Simulation summary

At the transition-state theory on r2SCAN+rVV10 (no better than guessing on published processes) level, the initial uptake of tricarbonyl(trimethylenemethane)ruthenium after the inhibitor iodoethane (100 Pa; a layer with a one-molecule gap in each cell wherever it stays) on bare Ru(0001) versus amorphous SiO2 with 4.1 OH per nm² (precursor at 10 Pa) (remark: this method missed its lab check on sticking probabilities; first steps on ideal surfaces, not a film's selectivity; one patch of a glass that a learned potential made; the reference surface relaxed to a lower form; the slab has a lower form; this approach missed its lab check on selectivity; uptake on Ru(0001) may be too high) shows a log10(R_Ru(0001)/R_SiO2) for uptake at 150 °C of 7.6.
According to HSE06 hybrid DFT, the Na adatom defect in free-standing monolayer InSe (remark: a shallow level, mostly set by the cell's size; depends on the cell's size; such values missed their lab check) has a donor level (+1/0) above Ev of 1.89 eV, a donor level (+1/0) below Ec of 0.37 eV and a vacuum-referenced (+1/0) charge transition level of -4.54 eV.
At the r2SCAN+rVV10 level, polar orthorhombic (Pca21) Hf0.5Zr0.5O2 with Ga on 12.5% of the cation sites and Nb on 12.5% of the cation sites (stress-free, one quasi-random Hf12Zr12Ga4Nb4O64 cell, single domain, axis 1 the long one and 3 along the polarization as counted from fluorite) (remark: functionals disagree widely) shows a clamped-ion piezoelectric coefficient e33 of 0.59 C m⁻² and an internal-strain contribution to the piezoelectric constant e33 of -2.69 C m⁻².
At the r2SCAN+rVV10//rev-vdW-DF2 level, CCN* → CN* + C* on Al-terminated Al3Ta(110) (remark: not checked against measurements) shows a surface reaction energy ΔE, each adsorbate in its own cell of 1.26 eV.
At the r2SCAN meta-GGA level, an additional H atom in a-TaN (1.90, 1.94 and 1.98 Å from nearby tantalum atoms, at one cell's lowest-energy site) (remark: a learned potential made the glass) shows a QTAIM charge on H of -0.59 e, an approximate volume change per added H atom of 2.0 Å^3 and a largest displacement magnitude among host atoms (on Ta) of 0.21 angstrom.
According to HSE06-D3(BJ)//r2SCAN+rVV10, the etch reaction LaF3(s) + 2 HI(g) → LaFI2(g) + 2 HF(g) of solid LaF3 (space group P-3c1) (remark: only r2SCAN+rVV10 has a lab check's verdict) has a net reaction energy per atom removed of 4.27 eV.
According to transition-state theory on r2SCAN+rVV10, the reaction Be (adatom) + Ga (top layer) → Be (top layer) + Ga (adatom) (an adatom's exchange into the top layer) on clean GaAs(110) surface (in-plane supercell area 1.35 nm²) (remark: not checked against measurements) has a log k (base 10, s⁻¹), 400 °C of 10.3, a log k (base 10, s⁻¹), 550 °C of 10.8 and a log k (base 10, s⁻¹), 700 °C of 11.1.
At the LAK on r2SCAN geometries level, a Zn atom (bonded to 4 O; 2.99 Å from the defect) at an O vacancy (charge 0; the missing O was bonded to 1 In and 2 Ga; nearest metals Ga at 1.6 Å, In at 1.7 Å, Ga at 2.5 Å, Zn at 3.0 Å and Ga at 3.5 Å) in a-InGaZnO4 (low density, 5.53 g/cc) (remark: such values missed their lab check; a learned potential made the glass) shows a ⁶⁷Zn NQCC (C_Q) of 15.6 MHz.
At the r2SCAN + Boltzmann transport level, fcc Rh(100) under a thin melt-quenched SiO2 layer deposited with about 4 extra O atoms per nm² (layer loading 43 atoms per square nanometre, mean of 2 model structures, 116 Å² cell in plane) (remark: this method missed its lab check; a learned potential made the layer) shows a surface diffuseness 1 − p (0 = fully specular) of 0.940 and a dρ/d(1/t) per surface in the thick-film limit of 6.26 μΩ cm nm.
At the one-shot HSE06 on r2SCAN+rVV10 orbitals and geometries level, a vacuum-separated HfO2 (100) slab containing 6 cation planes and constructed from the nonpolar orthorhombic structure (space group Pbcn) (clean surfaces, biaxial strain ε = +3%, indices of the 4.9 × 5.7 × 5.2 Å bulk cell) (remark: not checked against measurements) shows a surface energy σ (mean of both faces, relative to the equally strained crystal) of 1.66 J/m², a relative energy (unstrained monoclinic P21/c bulk taken as zero) of 642.5 meV per cation and an energy of the corresponding bulk at the same strain with respect to unstrained monoclinic (P21/c) bulk of 99.0 meV per cation.
According to PBE0-D3(BJ)//ωB97X-D3(BJ), the homogeneous gas reaction in which Pt(CH3)2(CO)2 oxidatively adds HCl to afford PtH(CH3)2Cl(CO)2 (remark: the same calculation in ωB97M-V missed its lab check on transition metals' reaction enthalpies; the path may end in a higher isomer of the product) has a 298 K reaction enthalpy of 24.1 kJ mol⁻¹.
At the r2SCAN+rVV10 level, P21/c-phase Hf0.5Zr0.5O2 with 6.25% of cation sites La, 3.12% of cation sites Si and 1.56% of O sites vacant to compensate charge (fully relaxed, single Zr15Hf14La2SiO63 SQS) (remark: not checked against measurements) shows a min(apc, bpc, cpc) of 5.172 angstrom, an intermediate axis length of the pseudocubic unit cell of 5.184 angstrom and a max(apc, bpc, cpc) of 5.355 angstrom.
At the r2SCAN+rVV10 level, the short-circuited CoSi2(111)/wz-Al0.67Sc0.33N(0001)/CoSi2(111) heterostructure with each electrode terminated by its Si plane (8 cation planes thick, ordered alloy with zigzag chains of the rarer cation, fluorite-type CoSi2 strained to fit the film, abrupt single-domain model, planes counted from the interface that the polarization points away from) (remark: not checked against measurements; an electrode reconstructed) shows a N(EF) in cation plane 1 of 0.012 per eV per cation, a N(EF) in cation plane 2 of 0.0011 per eV per cation, a N(EF) in cation plane 3 of 0.00015 per eV per cation, a N(EF) in cation plane 4 of 3.7e-05 per eV per cation, a N(EF) in cation plane 5 of 9.5e-05 per eV per cation and a N(EF) in cation plane 6 of 0.00063 per eV per cation.
According to DFT (PBEsol), F_{i} migration in zinc monoxide (path: the lowest for long-range travel within one plane, charge -1) (remark: a rival form or path lies close; not checked against measurements) has a pressure derivative of the migration barrier, dE_m/dP of 1.3 Å^3, a strain derivative of the migration barrier for biaxial strain in the (001) plane (tensile positive) of -30 meV/%, a smallest signed change in migration barrier per unit tensile strain over all orientations, uniaxial stress along [100] of -38 meV/% and a highest change in migration barrier per unit tensile strain over all orientations, uniaxial stress along [100] of 21 meV/%.
According to r2SCAN+rVV10, the reaction Si-O + HF → Si-F + H-O of one molecule with one Si-O bond in a-Zn2SiO4 (at one 1.6 Å bond of the attacked SiO4 unit, selected for low transition-state energy, the leaving O bridging 1 Si and 1 Zn at an angle of 109°) (remark: barely checked against measurements; a learned potential made the glass; other bonds change too; probably about 0.2 eV too low, to judge by coupled cluster on molecules; the search is unsure in glasses with a metal; the molecule is no longer intact at the start; a higher saddle may lie on the way) has an activation barrier ΔE‡ referenced to the molecule's most stable precursor state at the bond of 0.63 eV.
According to r2SCAN+rVV10, an interstitial chromium atom in aluminium antimonide (remark: the guest may have taken a host atom's site) has a Bader charge on Cr for defect charge state q = -1 of 0.48 e.
At the r2SCAN+rVV10 level, single Sn atom on freestanding 1H-phase WSe2 monolayer with two Se vacancies on opposite faces at nearest sites (transition state for permeation through the layer) shows a vertical distance from the sheet midplane of 1.18 angstrom, a QB(Sn) of 0.01 e, a Hirshfeld atomic spin moment, Sn of 0.00 μ_B, a total magnetization of 0 μ_B, a shortest tin–tungsten distance of 2.61 angstrom and a distortion energy of the sheet of 5.20 eV.
According to HISS, the N dopant at the O site of amorphous In-Ga-O with cation ratio In:Ga = 3:1 (O site, d(Ga–O) = 1.93, 1.93 Å and d(In–O) = 2.13 Å in the defect-free cell) (remark: a learned potential made the glass; not checked against measurements, and a related check on crystals missed; a single hole may be bound too weakly; one site in one model) has a donor level (+1/0) below Ec of 0.77 eV, an acceptor level (0/-1) below Ec of 0.84 eV, a donor level (+1/0) above Ev of 2.46 eV and an acceptor level (0/-1) above Ev of 2.38 eV.
At the r2SCAN+rVV10 level, antipolar orthorhombic (Pbca) Hf0.5Zr0.5O2 with Ga on 6.25% of the cation sites and compensating vacancies on 1.56% of the O sites (clamped to the polar phase's (001) plane at -2% biaxial strain, in its own lowest orientation, one quasi-random Hf15Zr15Ga2O63 cell) (remark: not checked against measurements) shows a min(apc, bpc, cpc) of 4.926 angstrom, an intermediate axis length of the pseudocubic unit cell of 5.139 angstrom and a max(apc, bpc, cpc) of 5.228 angstrom.
At the ωB97M-V//PBE0-D3(BJ) level, the gas-phase reaction SbH2(iPr) → SbH + C3H8 (remark: not checked against measurements) shows a ΔH_298K for the reaction of 61.3 kJ mol⁻¹, a Gibbs free energy of reaction at 298 K and 1 bar of 22 kJ mol⁻¹, a Gibbs free energy of reaction at 500 K and 1 bar of -4 kJ mol⁻¹ and a Gibbs free energy of reaction at 700 K and 1 bar of -30 kJ mol⁻¹.
According to r2SCAN+rVV10, polar orthorhombic (Pca21) Hf0.5Zr0.5O2 with La on 12.5% of the cation sites and compensating vacancies on 3.12% of the O sites (mechanically free, single Hf14Zr14La4O62 SQS, monodomain, long axis as 1, polarization as 3, sign of P taken from the fluorite reference) (remark: not checked against measurements; functionals disagree widely) has an e33 of -0.08 C m⁻².
At the ωB97M(2)//PBE0-D3(BJ) level, the gas-phase reaction WCl5(PH3) → WCl5 + PH3 (remark: this method missed its lab check; spin-orbit coupling is treated only roughly) shows a bond-breaking enthalpy at 298 K of 71.9 kJ mol⁻¹.
At the r2SCAN+rVV10 level, (Li, Si)-codoped w-AlN with Li on 2.08% and Si on 4.17% of cation sites (zero pressure, one Al45Si2LiN48 SQS, single-domain state) (remark: not checked against measurements) shows a stiffness coefficient C11 of 401 GPa, a stiffness coefficient C12 of 137 GPa, a stiffness coefficient C13 of 106 GPa, a stiffness coefficient C33 of 375 GPa and a stiffness coefficient C44 of 121 GPa.
At the PBE0-D3(BJ) on r2SCAN+rVV10 geometries level, the reaction Si-N + NH3 → Si-NH2 + H-N of one molecule with one Si-N bond in a-Hf2Si2O5N2 (at one 1.78 Å bond picked for a low transition state and for a low product, with the attacked Si bonded to 3 O and 1 N, and the leaving N to 3 Si at angles of 116° and 120° to the bond) (remark: barely checked against measurements; a learned potential made the glass; probably about 0.2 eV too low, to judge by coupled cluster on molecules; the search is unsure in glasses with a metal) shows a saddle-point energy (isolated molecule + pristine glass taken as zero) of 0.00 eV and an activation barrier ΔE‡ referenced to the molecule's most stable precursor state at the bond of 0.25 eV.